Calculated properties

When an In dopant on a Ga site next to a Li dopant on a Ga site in gallium(III) nitride (charge 0, spin 1, about C1 symmetry, nucleus: Li with 4 N at 1.91 to 2.26 Å, part of the defect, 2.26 Å from the atom with the most spin) is calculated with r²SCAN on HSE06 geometries, the contact hyperfine coupling to the lithium-7 nucleus is -9.48 MHz, the lithium-7 axial hyperfine parameter (A∥ − a_iso)/2 is -1.15 MHz, the nuclear quadrupole coupling constant of lithium-7 is 0.36 MHz and the Voronoi atomic spin population ρ is 0.045 electrons.